When a vacancy–magnesium defect pair (VGa–MgGa) in beta-Ga2O3 (Ga sites with 4 O ligands, mean bond length 1.84 Å, and 4 O ligands, mean bond length 1.84 Å, net spin moment 2 μB when the charge is +2 and 1 μB when it is +1) is calculated with HSE (remark: the same atoms are lower as another defect; the host also self-traps holes; from an extrapolated curve; such barriers missed their lab check, and real ones can be far lower), the ΔEb for hole capture, q = +1 (classical, from potential energy curves along the configuration coordinate) is 0.08 eV and the ΔEb for h⁺ capture (Marcus), initial charge state +1 is 0.09 eV.

When oxygen substituting for antimony (OSb) in GaSb (total magnetization (μB): 0 for q = +1, 1 for q = 0) is calculated with HSE (remark: one charge is never the lowest (negative U); one vibration describes it poorly; such barriers missed their lab check, and real ones can be far lower), the classical electron capture barrier at charge +1 from the configuration coordinate diagram is 0.06 eV.

We ran HSE on titanium substituting for gallium (TiGa) in GaP (total magnetization (μB): 1 for q = 0, 2 for q = -1) (remark: such barriers missed their lab check, and real ones can be far lower) and found that its classical electron capture barrier at charge 0 from the configuration coordinate diagram is 1.02 eV and its Marcus barrier height for electron trapping at the defect with charge 0 is 0.95 eV.

When a copper–carbon defect pair (Cu_i–C_O) in α-quartz SiO2 (net spin moment: 1 μB for charge -2, 0 μB for charge -3, metastable defect configuration for charge -3) is calculated with HISS (remark: one charge is never the lowest (negative U); an unsure charge correction; such barriers missed their lab check, and real ones can be far lower), the classical electron capture barrier at charge -2 from the configuration coordinate diagram is 0.13 eV and the Marcus barrier height for electron trapping at the defect with charge -2 is 0.10 eV.

When a hydrogen–aluminum defect pair (H_i–Al_Si) in 4H-SiC [#186] (k configuration on the Si sublattice, M(q = -1) = 1 μ_B, M(q = -2) = 0 μ_B) is calculated with r²SCAN (remark: one charge is never the lowest (negative U); the pair isn't bound at some charges; from an extrapolated curve; such barriers missed their lab check, and real ones can be far lower), the ΔEb for hole capture, q = -2 (classical, from potential energy curves along the configuration coordinate) is 0.27 eV.

When rhenium substituting for magnesium (ReMg) in MgO (total magnetization (μB): 2 for q = +1, 1 for q = 0) is calculated with DD-r2SCAN (remark: the carrier changes its orbital on the way; from an extrapolated curve; such barriers missed their lab check, and real ones can be far lower), the classical electron capture barrier at charge +1 from the configuration coordinate diagram is 0.48 eV.

We ran HSE on La on Zr's site next to a vacancy of O in HfZrO4 [Pc] (on the O site with 1 Hf + 2 Zr neighbours at a mean 2.11 Å, net spin 0 μB at charge +1 and 1 μB at charge 0) (remark: the host also self-traps holes; such barriers missed their lab check, and real ones can be far lower) and found that its ΔEb for hole capture, q = 0 (classical, from potential energy curves along the configuration coordinate) is 2.32 eV and its ΔEb for h⁺ capture (Marcus), initial charge state 0 is 1.80 eV.

When B on Si's site next to C on N's site in beta-Si3N4 [P63/m] (on the N site with 3 Si neighbours at a mean 1.74 Å, net spin 1 μB at charge -1 and 0 μB at charge -2, in a metastable form at charge -1) is calculated with r²SCAN (remark: the pair isn't bound at some charges; from an extrapolated curve; such barriers missed their lab check, and real ones can be far lower), the ΔEb for hole capture, q = -2 (classical, from potential energy curves along the configuration coordinate) is 1.14 eV.

We ran HSE on Y on Ti's site in anatase TiO2 [I41/amd] (net spin 1 μB at charge 0 and 0 μB at charge -1) (remark: the same atoms are lower as another defect; the host also self-traps holes; from an extrapolated curve; such barriers missed their lab check, and real ones can be far lower) and found that its ΔEb for hole capture, q = -1 (classical, from potential energy curves along the configuration coordinate) is 0.03 eV and its ΔEb for h⁺ capture (Marcus), initial charge state -1 is 0.04 eV.

When manganese substituting for tin (MnSn) in rutile SnO2 (total magnetization (μB): 3 for q = 0, 4 for q = -1) is calculated with DD-r2SCAN (remark: from an extrapolated curve; such barriers missed their lab check, and real ones can be far lower), the classical electron capture barrier at charge 0 from the configuration coordinate diagram is 0.00 eV.

When magnesium substituting for zirconium (MgZr) in monoclinic ZrO2 (total magnetization (μB): 2 for q = +2, 1 for q = +1) is calculated with HSE (remark: the same atoms are lower as another defect; the host also self-traps holes; from an extrapolated curve; such barriers missed their lab check, and real ones can be far lower), the ΔEb for hole capture, q = +1 (classical, from potential energy curves along the configuration coordinate) is 0.15 eV and the ΔEb for h⁺ capture (Marcus), initial charge state +1 is 0.16 eV.

When a hydrogen–nitrogen defect pair (H_i–N_O) in bixbyite In2O3 [#206] (net spin moment: 0 μB for charge +2, 1 μB for charge +1, metastable defect configuration for charge +2) is calculated with r²SCAN (remark: one charge is never the lowest (negative U); one vibration describes it poorly; from an extrapolated curve; such barriers missed their lab check, and real ones can be far lower), the classical electron capture barrier at charge +2 from the configuration coordinate diagram is 0.36 eV.

When interstitial N in wurtzite AlN [P63mc] (net spin 2 μB at charge +1 and 1 μB at charge 0) is calculated with HISS (remark: such barriers missed their lab check, and real ones can be far lower), the ΔEb for hole capture, q = 0 (classical, from potential energy curves along the configuration coordinate) is 0.34 eV and the ΔEb for h⁺ capture (Marcus), initial charge state 0 is 0.31 eV.

When ruthenium substituting for cadmium (RuCd) in CdTe (net spin moment: 3 μB for charge +1, 4 μB for charge 0, metastable defect configuration for charge +1) is calculated with HISS (remark: a lower electronic state was found; one charge would lose its carrier to a band; from an extrapolated curve; such barriers missed their lab check, and real ones can be far lower), the ΔEb for hole capture, q = 0 (classical, from potential energy curves along the configuration coordinate) is 0.06 eV and the ΔEb for h⁺ capture (Marcus), initial charge state 0 is 0.06 eV.

We ran HISS on a fluorine–calcium defect pair (F_i–Ca_Hf) in monoclinic HfO2 (total magnetization (μB): 0 for q = -1, 1 for q = -2) (remark: the same atoms are lower as another defect; a lower electronic state was found; it has rearranged away from the named sites; one charge is never the lowest (negative U); the host also self-traps holes; such barriers missed their lab check, and real ones can be far lower) and found that its ΔEb for hole capture, q = -2 (classical, from potential energy curves along the configuration coordinate) is 0.00 eV.

When lead substituting for zinc (PbZn) in cubic ZnS (total magnetization (μB): 1 for q = +1, 0 for q = 0) is calculated with HSE (remark: such barriers missed their lab check, and real ones can be far lower), the classical electron capture barrier at charge +1 from the configuration coordinate diagram is 1.49 eV, the Marcus barrier height for electron trapping at the defect with charge +1 is 1.86 eV, the ΔEb for hole capture, q = 0 (classical, from potential energy curves along the configuration coordinate) is 0.43 eV and the ΔEb for h⁺ capture (Marcus), initial charge state 0 is 0.29 eV.

When antimony substituting for yttrium (SbY) in cubic Y2O3 (Y site type: 6 × O at mean 2.28 Å, spin polarization 0 μB at q = 0 and 1 μB at q = -1, metastable minimum used for q = -1) is calculated with HISS (remark: one charge is never the lowest (negative U); the carrier changes its orbital on the way; from an extrapolated curve; such barriers missed their lab check, and real ones can be far lower), the classical electron capture barrier at charge 0 from the configuration coordinate diagram is 0.21 eV and the Marcus barrier height for electron trapping at the defect with charge 0 is 0.18 eV.

When a cadmium–cadmium defect pair (CdGa–CdGa) in GaN (total magnetization (μB): 3 for q = +1, 2 for q = 0) is calculated with HISS (remark: the spin is unsure; such barriers missed their lab check, and real ones can be far lower), the ΔEb for hole capture, q = 0 (classical, from potential energy curves along the configuration coordinate) is 0.02 eV and the ΔEb for h⁺ capture (Marcus), initial charge state 0 is 0.03 eV.

When bismuth substituting for hafnium (BiHf) in HfSiO4 [#141] (total magnetization (μB): 0 for q = +1, 1 for q = 0) is calculated with DD-r2SCAN (remark: such barriers missed their lab check, and real ones can be far lower), the ΔEb for hole capture, q = 0 (classical, from potential energy curves along the configuration coordinate) is 0.63 eV and the ΔEb for h⁺ capture (Marcus), initial charge state 0 is 0.44 eV.

When bismuth substituting for gallium (BiGa) in GaAs (total magnetization (μB): 1 for q = +1, 0 for q = 0) is calculated with HSE (remark: such barriers missed their lab check, and real ones can be far lower), the classical electron capture barrier at charge +1 from the configuration coordinate diagram is 0.50 eV, the Marcus barrier height for electron trapping at the defect with charge +1 is 0.52 eV, the ΔEb for hole capture, q = 0 (classical, from potential energy curves along the configuration coordinate) is 1.30 eV and the ΔEb for h⁺ capture (Marcus), initial charge state 0 is 1.06 eV.

We ran HISS on Li on Zn's site next to N on O's site in InGaZnO4 [P2/m] (with its cations ordered, on the O site with 2 Ga + 2 Zn neighbours at a mean 2.03 Å, net spin 1 μB at charge +1 and 0 μB at charge 0) (remark: one charge is never the lowest (negative U); such barriers missed their lab check, and real ones can be far lower) and found that its classical electron capture barrier at charge +1 from the configuration coordinate diagram is 0.00 eV, its Marcus barrier height for electron trapping at the defect with charge +1 is 0.01 eV, its ΔEb for hole capture, q = 0 (classical, from potential energy curves along the configuration coordinate) is 0.10 eV and its ΔEb for h⁺ capture (Marcus), initial charge state 0 is 0.05 eV.

When a missing arsenic atom (VAs) in zinc-blende BAs (total magnetization (μB): 0 for q = +1, 1 for q = 0) is calculated with DD-r2SCAN (remark: the same atoms are lower as another defect; such barriers missed their lab check, and real ones can be far lower), the ΔEb for hole capture, q = 0 (classical, from potential energy curves along the configuration coordinate) is 1.46 eV and the ΔEb for h⁺ capture (Marcus), initial charge state 0 is 1.57 eV.

We ran DD-r2SCAN on Te on Si's site next to interstitial C in diamond cubic Si [Fd-3m] (net spin 1 μB at charge +1 and 0 μB at charge 0) (remark: from an extrapolated curve; such barriers missed their lab check, and real ones can be far lower) and found that its classical electron capture barrier at charge +1 from the configuration coordinate diagram is 1.43 eV and its ΔEb for hole capture, q = 0 (classical, from potential energy curves along the configuration coordinate) is 0.70 eV.

When rhenium substituting for zinc (ReZn) in ZnO (total magnetization (μB): 2 for q = +3, 3 for q = +2) is calculated with HISS (remark: such barriers missed their lab check, and real ones can be far lower), the ΔEb for hole capture, q = +2 (classical, from potential energy curves along the configuration coordinate) is 0.18 eV.

We ran r²SCAN on S on C's site next to a vacancy of C in C [Fd-3m] (net spin 1 μB at charge -1 and 0 μB at charge -2) (remark: such barriers missed their lab check, and real ones can be far lower) and found that its classical electron capture barrier at charge -1 from the configuration coordinate diagram is 0.06 eV and its Marcus barrier height for electron trapping at the defect with charge -1 is 0.06 eV.

We ran HSE on Si on B's site in BN [F-43m] (net spin 1 μB at charge 0 and 0 μB at charge -1) (remark: one charge is never the lowest (negative U); the carrier changes its orbital on the way; from an extrapolated curve; such barriers missed their lab check, and real ones can be far lower) and found that its classical electron capture barrier at charge 0 from the configuration coordinate diagram is 0.94 eV, its Marcus barrier height for electron trapping at the defect with charge 0 is 0.80 eV and its ΔEb for h⁺ capture (Marcus), initial charge state -1 is 0.41 eV.

When an aluminum self-interstitial (Al_i) in sapphire (Al2O3) (net spin moment: 0 μB for charge -1, 1 μB for charge -2, metastable defect configuration for charge -1) is calculated with DD-r2SCAN (remark: a lower electronic state was found; from an extrapolated curve; such barriers missed their lab check, and real ones can be far lower), the classical electron capture barrier at charge -1 from the configuration coordinate diagram is 0.10 eV and the Marcus barrier height for electron trapping at the defect with charge -1 is 0.06 eV.

We ran HSE on copper substituting for titanium (CuTi) in antiferrodistortive SrTiO3 (total magnetization (μB): 1 for q = +2, 0 for q = +1) (remark: a lower electronic state was found; depends on the cell's size; may include a distortion of the host itself; from an extrapolated curve; such barriers missed their lab check, and real ones can be far lower) and found that its classical electron capture barrier at charge +2 from the configuration coordinate diagram is 0.27 eV, its Marcus barrier height for electron trapping at the defect with charge +2 is 0.47 eV and its ΔEb for h⁺ capture (Marcus), initial charge state +1 is 0.15 eV.

We ran HISS on F on O's site in hexagonal La2O3 [P-3m1] (on the O site with 6 La neighbours at a mean 2.73 Å, net spin 1 μB at charge 0 and 0 μB at charge -1, in a metastable form at charge -1) (remark: such barriers missed their lab check, and real ones can be far lower) and found that its classical electron capture barrier at charge 0 from the configuration coordinate diagram is 0.09 eV.

When a missing aluminum atom (VAl) in rhombohedral LaAlO3 (total magnetization (μB): 3 for q = +2, 2 for q = +1) is calculated with r²SCAN (remark: the same atoms are lower as another defect; the spin is unsure; from an extrapolated curve; such barriers missed their lab check, and real ones can be far lower), the ΔEb for hole capture, q = +1 (classical, from potential energy curves along the configuration coordinate) is 0.16 eV and the ΔEb for h⁺ capture (Marcus), initial charge state +1 is 0.18 eV.